compound; system; functional; remark; initial-state contribution to the O 1s binding energy shift from the average over O atoms in the defect-free film [eV]; initial-state ΔBE(O 1s) vs. the same atom without the defect [eV]
amorphous indium gallium oxide with an atomic In:Ga ratio of 1:5; "O atom (bonded to 3 Ga; 2.55 Å from the defect) at interstitial H (charge -1; as a hydroxyl; nearest metals Ga at 2.5 Å, Ga at 2.6 Å, Ga at 2.8 Å, Ga at 3.0 Å and Ga at 3.2 Å)"; r2SCAN meta-GGA; "not checked against measurements; a learned potential made the glass; metals trap two of the electrons, and in HSE06 such forms are almost never as stable as charge +1; includes a lasting rearrangement of the glass; without the cell's charged background, about 0.2 eV higher per unit of positive charge; with the core hole its sign may differ"; 0.36; -0.43
amorphous gallium zinc oxide with an atomic Ga:Zn ratio of 1:1; "O atom (bonded to 2 Ga and 1 Zn; to 2 Ga and 2 Zn without the defect; 2.03 Å from the defect) at an O vacancy (charge +2; the missing O was bonded to 2 Ga and 1 Zn; nearest metals Zn at 1.6 Å, Ga at 2.2 Å, Ga at 2.6 Å, Zn at 3.2 Å and Ga at 3.3 Å)"; r2SCAN meta-GGA; "not checked against measurements; a learned potential made the glass; includes a lasting rearrangement of the glass; without the cell's charged background, about 0.2 eV higher per unit of positive charge; with the core hole its sign may differ"; 0.80; 0.46
amorphous gallium zinc oxide with an atomic Ga:Zn ratio of 2:1; "O atom (bonded to 3 Ga and 1 Zn; 3.59 Å from the defect) at an O vacancy (charge +2; the missing O was bonded to 3 Ga; nearest metals Ga at 2.7 Å, Ga at 2.7 Å, Ga at 3.3 Å, Zn at 3.3 Å and Ga at 3.3 Å)"; r2SCAN meta-GGA; "not checked against measurements; a learned potential made the glass; without the cell's charged background, about 0.2 eV higher per unit of positive charge; with the core hole its sign may differ"; 0.08; -0.36
amorphous In-Zn oxide (In:Zn = 1:5); "O atom (bonded to 5 Zn; to 4 Zn without the defect; 3.49 Å from the defect) at an O vacancy (charge +2; the missing O was bonded to 4 Zn; nearest metals Zn at 2.0 Å, Zn at 2.1 Å, Zn at 2.3 Å, Zn at 2.5 Å and Zn at 3.3 Å)"; r2SCAN meta-GGA; "not checked against measurements; a learned potential made the glass; includes a lasting rearrangement of the glass; without the cell's charged background, about 0.2 eV higher per unit of positive charge; with the core hole its sign may differ"; 0.36; 0.09
amorphous In-Ga oxide (In:Ga = 2:1); "O atom (bonded to 2 In and 2 Ga; 3.18 Å from the defect) at interstitial H (charge +1; as a hydroxyl; nearest metals Ga at 2.4 Å, Ga at 2.4 Å, Ga at 2.4 Å, In at 2.8 Å and In at 2.9 Å)"; r2SCAN meta-GGA; "not checked against measurements; a learned potential made the glass; without the cell's charged background, about 0.2 eV higher per unit of positive charge; with the core hole its sign may differ"; -0.05; 0.11
InGaZnO₄ (amorphous, quench rate = 3 K/ps); "O atom (bonded to 3 In and 1 Ga; 3.32 Å from the defect) at interstitial H (charge +1; as a hydroxyl; nearest metals Zn at 2.3 Å, Zn at 2.4 Å, Zn at 2.5 Å, Ga at 2.6 Å and In at 2.9 Å)"; r2SCAN meta-GGA; "not checked against measurements; a learned potential made the glass; includes a lasting rearrangement of the glass; without the cell's charged background, about 0.2 eV higher per unit of positive charge; with the core hole its sign may differ"; 0.08; 0.03
amorphous indium zinc oxide with an atomic In:Zn ratio of 1:3; "O atom (bonded to 1 In and 3 Zn; 3.02 Å from the defect) at an O vacancy (charge 0; the missing O was bonded to 1 In and 3 Zn; nearest metals Zn at 1.6 Å, Zn at 1.8 Å, Zn at 1.8 Å, In at 2.6 Å and Zn at 3.1 Å)"; r2SCAN meta-GGA; "not checked against measurements; a learned potential made the glass; with the core hole its sign may differ"; 0.11; -0.12
amorphous gallium zinc oxide with an atomic Ga:Zn ratio of 1:2; "O atom (neighbours Zn at 1.90 Å (which has 4 O), Zn at 1.96 Å (4 O), Zn at 2.03 Å (3 O), Zn at 2.20 Å (4 O); 2.67 Å from the defect) at an O vacancy with one H 2.8 Å away (charge -1; as H on metal; the missing O was bonded to 3 Ga; the metals nearest to the vacant site are Ga at 1.5 Å, Ga at 1.6 Å, Ga at 2.5 Å, Zn at 3.3 Å and Zn at 3.7 Å)"; r2SCAN meta-GGA; "not checked against measurements; a learned potential made the glass; metals trap two of the electrons, and in HSE06 such forms are almost never as stable as charge +1; without the cell's charged background, about 0.2 eV higher per unit of positive charge; with the core hole its sign may differ"; -0.23; -1.05
amorphous phase of In-Ga-Zn-O with 10:1:1 cation stoichiometry; "O atom (bonded to 4 In; 2.97 Å from the defect) at an O vacancy (charge +2; the missing O was bonded to 4 In; nearest metals In at 2.2 Å, In at 2.4 Å, In at 2.7 Å, In at 2.8 Å and In at 3.5 Å)"; r2SCAN meta-GGA; "not checked against measurements; a learned potential made the glass; without the cell's charged background, about 0.2 eV higher per unit of positive charge; with the core hole its sign may differ"; 0.69; 0.39
amorphous gallium zinc oxide with an atomic Ga:Zn ratio of 1:5; "O atom (bonded to 4 Zn; 3.23 Å from the defect) at an O vacancy (charge 0; the missing O was bonded to 1 Ga and 3 Zn; nearest metals Ga at 1.5 Å, Zn at 1.6 Å, Zn at 2.7 Å, Zn at 2.8 Å and Zn at 3.1 Å)"; r2SCAN meta-GGA; "not checked against measurements; a learned potential made the glass; with the core hole its sign may differ"; 0.05; -0.31
amorphous phase of In-Ga-Zn-O with 3:1:2 cation stoichiometry; "O atom (bonded to 3 In and 1 Zn; 2.97 Å from the defect) at an O vacancy (charge 0; the missing O was bonded to 3 In; nearest metals In at 1.9 Å, In at 1.9 Å, In at 2.3 Å, Zn at 3.5 Å and Zn at 3.5 Å)"; r2SCAN meta-GGA; "not checked against measurements; a learned potential made the glass; with the core hole its sign may differ"; 0.15; 0.10
amorphous phase of In-Ga-Zn-O with 1:3:6 cation stoichiometry; "O atom (neighbours Ga at 1.84 Å (which has 4 O), Zn at 1.84 Å (3 O), Ga at 1.87 Å (4 O); 3.2 Å from the defect) at an O vacancy (charge +2; the missing O was bonded to 2 Ga and 1 Zn; nearest metals Ga at 1.8 Å, Zn at 1.9 Å, Ga at 2.7 Å, In at 3.1 Å and Zn at 3.1 Å)"; r2SCAN meta-GGA; "not checked against measurements; a learned potential made the glass; without the cell's charged background, about 0.2 eV higher per unit of positive charge; with the core hole its sign may differ"; 0.44; 0.55
non-crystalline Ga₂O₃; "O atom (bonded to 3 Ga; to 4 Ga without the defect; 1.80 Å from the defect) at an O vacancy (charge +2; the missing O was bonded to 4 Ga; nearest metals Ga at 2.0 Å, Ga at 2.1 Å, Ga at 2.5 Å, Ga at 2.7 Å and Ga at 3.1 Å)"; r2SCAN meta-GGA; "not checked against measurements; a learned potential made the glass; without the cell's charged background, about 0.2 eV higher per unit of positive charge; with the core hole its sign may differ"; -0.21; 0.20
amorphous indium zinc oxide with an atomic In:Zn ratio of 5:1; "O atom (bonded to 4 In; 2.74 Å from the defect) at interstitial H (charge -1; as H on metal; nearest metals Zn at 1.7 Å, In at 2.2 Å, In at 2.4 Å, Zn at 3.1 Å and In at 3.1 Å)"; r2SCAN meta-GGA; "not checked against measurements; a learned potential made the glass; usually not the lowest form at this charge; includes a lasting rearrangement of the glass; without the cell's charged background, about 0.2 eV higher per unit of positive charge; with the core hole its sign may differ"; -0.20; -0.16
amorphous phase of In-Ga-Zn-O with 2:1:2 cation stoichiometry; "O atom (bonded to 1 Ga and 3 Zn; 3.01 Å from the defect) at interstitial H (charge +1; as a hydroxyl; nearest metals Zn at 2.3 Å, Ga at 2.5 Å, Zn at 2.5 Å, In at 2.7 Å and Ga at 2.9 Å)"; r2SCAN meta-GGA; "not checked against measurements; a learned potential made the glass; without the cell's charged background, about 0.2 eV higher per unit of positive charge; with the core hole its sign may differ"; 0.16; 0.11
amorphous phase of In-Ga-Zn-O with 2:3:1 cation stoichiometry; "O atom (bonded to 2 In and 1 Ga; 3.13 Å from the defect) at an O vacancy (charge 0; the missing O was bonded to 1 In and 2 Ga; nearest metals Ga at 1.6 Å, In at 1.7 Å, Ga at 2.8 Å, Ga at 3.2 Å and Ga at 3.6 Å)"; r2SCAN meta-GGA; "not checked against measurements; a learned potential made the glass; includes a lasting rearrangement of the glass; with the core hole its sign may differ"; -0.32; 0.04